HfNTi(010) (space group Cmmm) (7.5 Å film) was studied in MACE-MPA-0 (machine-learned potential), where its surface energy equals 2.34 J/m2.
Within BLYP, the (11-20) surface of SnGe (space group R-3m) (8.8 Å film, hydrogen-capped) is found to have an electron affinity of 4.21 eV.
Within HSE06@PBE, F substituting for O in a sheet of CaH2O2 (12.5% F) (remark: doubtful) is found to have an ionization energy of 7.01 eV.
Within PBE, Ge2N4Si (space group I-42d) is found to have a theoretical widest gap near the Fermi level of 2.629 eV and a theoretical gap between filled and empty levels of 2.629 eV.
As measured, HfN (Fm-3m) has a work function of 3.7 eV. rock salt HfN(001) (4.5 Å film) was studied in PBEsol, where its work function equals 3.02 eV.
Within PBE, GeSiTi (space group C2/c) is found to have a shortest distance between two atoms of 2.580 Å.
Within PBE, the (010) surface of AlBN2 (space group Pmc21) (10.0 Å film) (remark: doubtful: it includes the strain energy of another functional's geometry) is found to have a surface energy of 2.73 J/m2.
ordered Zr0.5Hf0.5O2(010) (space group Pmmn) (3.5 Å film) was studied in MACE-MPA-0 (machine-learned potential), where its surface energy equals 0.83 J/m2.